First-principles data

HSE06 gives Cu_i diffusion in SiGe [No. 216] (ordered zinc-blende, singly positive) (remark: The lowest form's or the saddle's largest moves, in the smaller cell and then in HSE06, add up to over 0.8 Å, so HSE06's value is less sure) a barrier to long-range migration in three dimensions of 0.18 eV.
HSE06 predicts that V_O migration in hafnia (HfO2) (monoclinic, doubly positive) (remark: not checked against measurements) has a migration barrier for a second-nearest-neighbor hop of 2.57 Å of 0.34 eV.
r²SCAN gives diffusion of the Mo_Co-V_Co complex in cobalt disilicide (CoSi2) [No. 225] (fluorite-type) a barrier to long-range migration in three dimensions of 2.65 eV and a maximum saddle-point energy of jumps in which the solute moves of 2.33 eV.
r²SCAN gives diffusion of the Se_As-V_As complex in InGaAs2 [No. 115] (ordered zinc-blende, doubly positive) (remark: The guest and the vacancy have formal charges of one sign, so they may repel, and be kept together only by the definition) a barrier to migration along the (0 0 1) plane of 2.46 eV and a migration barrier ΔEm in all three dimensions (upper limit) of 2.55 eV.
RPA+ on r2SCAN's orbitals predicts that Li_i diffusion in STO (SrTiO3) (tetragonal, singly positive) (remark: this method missed its lab check) has an E_mig for diffusion in three dimensions of 0.73 eV.
r²SCAN gives Ti_i diffusion in silicon carbide (SiC) [No. 186] (4H, doubly positive, unpaired electrons: 2) a barrier to migration along the (0 0 1) plane of 3.00 eV and a migration barrier ΔEm in all three dimensions (upper limit) of 3.82 eV.
r²SCAN gives N_i diffusion in boron arsenide (BAs) [No. 216] (zinc-blende, singly negative) a barrier to long-range migration in three dimensions of 1.44 eV.
r²SCAN gives As_i diffusion in boron nitride (BN) [No. 194] (hexagonal, singly positive, unpaired electrons: 2) a barrier to migration along the (0 0 1) plane of 0.01 eV.
HSE06 predicts that Au_i diffusion in molybdenum disulphide (MoS2) [No. 194] (bulk 2H, singly positive) (remark: r2SCAN's barrier changed by -0.11 eV from the smaller supercell to the larger, so it may not be converged in the cell's size) has a barrier to migration along the (0 0 1) plane of 0.25 eV.
r²SCAN gives V_Cs migration in cesium bromide (CsBr) (CsCl-type, singly negative) (remark: not checked against measurements) a migration barrier for a nearest-neighbor hop of 4.33 Å of 0.41 eV.
r²SCAN predicts that N_i diffusion in yttrium aluminum garnet (Y3Al5O12) [No. 230] (garnet, singly negative) has a migration energy along [1 1 -1] of 0.96 eV and a migration barrier ΔEm in all three dimensions (upper limit) of 1.02 eV.
r²SCAN predicts that diffusion of the S_O-V_O complex in aluminum oxide (Al2O3) [No. 167] (corundum, net charge 0) (remark: At the highest saddle the closed shell isn't the lowest electronic state) has a barrier to migration along the (0 0 1) plane of 4.92 eV, a maximum saddle-point energy of jumps in which the solute moves of 4.80 eV and a migration barrier ΔEm in all three dimensions (upper limit) of 5.23 eV.
HSE06 gives Ga_i diffusion in beryllia (BeO) [No. 186] (wurtzite, triply positive) a barrier to migration along the (0 0 1) plane of 2.16 eV.
r²SCAN gives Cu_i diffusion in zinc telluride (ZnTe) (zinc-blende, singly positive) (remark: this method missed its lab check) an E_mig for diffusion in three dimensions of 0.27 eV.
RPA+ on HSE06's orbitals predicts that F migration by the interstitial mechanism in TiO2 (anatase, charge -1) (remark: this method missed its lab check) has an E_mig for diffusion in three dimensions of 0.16 eV.
RPA+ on HSE06's orbitals predicts that Sb_i diffusion in indium(III) phosphide (InP) (zinc-blende, singly positive) has an E_mig for diffusion in three dimensions of 0.97 eV.
r2SCAN+rVV10 on a learned potential's paths gives As_i diffusion in zinc-blende indium(III) arsenide [No. 216] (path: the easiest) a diffusion barrier of 0.23 eV.
HSE06 gives N migration by the interstitial mechanism in GaP [F-43m] (zinc-blende, charge -1) a barrier to long-range migration in three dimensions of 2.06 eV.
When Cu (Fm-3m) is measured, the activation energy of diffusion is 228 kJ/mol (for Pd). r²SCAN predicts that diffusion of the Pd_Cu-V_Cu complex in copper (Cu) [No. 225] (fcc) has a barrier to long-range migration in three dimensions of 0.96 eV, a maximum saddle-point energy of jumps in which the solute moves of 0.96 eV, an Ea for diffusion of 2.10 eV, an E_form(vacancy) of 1.18 eV and a dopant–vacancy binding energy (positive for a bound pair) of 0.04 eV.
HSE06 on a learned potential's paths gives S_i diffusion in CdGaSbS [No. 160] (path: the easiest) a diffusion barrier of 0.43 eV.
HSE06 on a learned potential's paths predicts that Hg_i diffusion in Hg2Ge2AsP3 [No. 5] (ion charge: 2, path: the easiest) has a diffusion barrier of 0.57 eV.
HSE06 gives Au_i diffusion in gallium(III) nitride (GaN) [No. 186] (wurtzite, singly positive) a barrier to migration along the (0 0 1) plane of 1.11 eV.
r2SCAN on a learned potential's paths predicts that V_Ca migration in calcium orthostannate (Ca2SnO4) [No. 55] (ion charge: 2, path: the easiest) has a diffusion barrier of 0.64 eV.
r2SCAN on a learned potential's paths gives V_Fe migration in TaFeGe [No. 62] (path: the easiest) a diffusion barrier of 2.00 eV.